{"compound": "Si6Ge2CSn3", "space_group": "Cm, monoclinic", "method": "DFT (PBEsol)", "volume [Å³ per atom]": 21.6}
{"compound": "BiVO4 (bismuth vanadate)", "space_group": "P4/nbm, tetragonal", "method": "r2SCAN meta-GGA", "hole effective mass (harmonic mean over directions) [m_e]": 0.472, "G_VRH [GPa]": 48.38, "E_VRH [GPa]": 129.8, "elastic constant C11 [GPa]": 181.5, "elastic constant C12 [GPa]": 98.23, "elastic constant C13 [GPa]": 112.7}
{"compound": "WSSe", "system": "neutral S-on-Se antisite defect in a sheet, calculated in a cell of 36 atoms", "method": "HSE06 hybrid DFT", "remark": "doubtful", "ionization potential [eV]": 5.58}
{"compound": "Co2Cu2Al", "space_group": "Imm2", "method": "PET-OMat-S (machine-learned potential)", "minimum optical phonon frequency ω_min at the Γ point (imaginary modes negative) [cm^-1]": 133.6}
{"compound": "Ge5C", "space_group": "P-1, triclinic", "system": "neutral vacancy on the Ge sublattice (site 4 of 5), 24-atom simulation cell, Ge-rich chemical potentials", "method": "DFT (PBE)", "defect formation enthalpy ΔHf [eV]": 1.29}
{"compound": "Ti5Nb", "space_group": "Cm", "system": "(010) surface, 8.5 Å film", "method": "DFT (PBE)", "vacuum work function [eV]": 3.41}
{"compound": "Cu (copper)", "space_group": "Fm-3m, cubic", "system": "(311) facet, 10.8-Å-thick slab", "method": "DFT (PBE)", "D(E) averaged from about 0.2 eV below to about 0.2 eV above EF [states/eV per atom]": 0.266}
{"compound": "hexagonal iron germanide", "system": "(10-10) facet, 15.6-Å-thick slab", "method": "r2SCAN meta-GGA", "magnetization M [μB per atom]": 1.03}
{"compound": "TaNbN2", "space_group": "P-6m2, hexagonal", "system": "neutral Ta-on-Nb antisite defect, 36-site supercell, all Δμ = 0 relative to the elemental phases", "method": "MACE-MPA-0 (machine-learned potential)", "defect formation enthalpy ΔHf [eV]": -0.06}
{"compound": "BAlN2", "space_group": "Pmn2_1, orthorhombic", "system": "(010) facet, 20.2-Å-thick slab", "method": "PET-MAD-S 1.6 (machine-learned potential)", "specific surface energy [J/m²]": 6.05}
{"compound": "Bi2Te3 (bismuth telluride)", "system": "Zn replacing Bi in a sheet, 12.5% Zn-doped", "method": "DFT (PBEsol)", "remark": "doubtful", "net spin magnetisation per cell [μ_B]": 0.071, "maximum local spin moment [μ_B]": 0.004}
{"compound": "Sn2GeSi3N8", "space_group": "R3m", "method": "DFT (PBEsol)", "Debye temperature derived from elastic moduli [K]": 770.7}
{"compound": "SbPO4 (antimony phosphate)", "space_group": "P2_1/m, monoclinic", "system": "Sn replacing P, 1 of 4 replaced", "method": "vdW-DF2", "remark": "doubtful: it includes the strain energy of another functional's geometry", "substitution energy [eV]": 4.76}
{"compound": "zinc-blende gallium nitride", "space_group": "F-43m, cubic", "system": "(110) facet, 14.6-Å-thick slab", "method": "DFT (PBEsol)", "electron affinity (EA) [eV]": 4.26, "lab value": "GaN (P63mc): electron affinity = 4.07 eV"}
{"compound": "α-tantalum hemicarbide", "space_group": "P-3m1, trigonal", "system": "(10-10) facet, 5.4-Å-thick slab", "method": "DFT (PBEsol)", "specific surface energy [J/m²]": 3.83}
{"compound": "C15 NbCo2", "space_group": "Fd-3m, cubic", "system": "neutral vacancy on the Nb sublattice, calculated in a cell of 24 atoms", "method": "DFT (PBE)", "average outward displacement of the defect's nearest neighbors [Å]": -0.050, "maximum displacement of a host atom from its unrelaxed position [Å]": 0.309}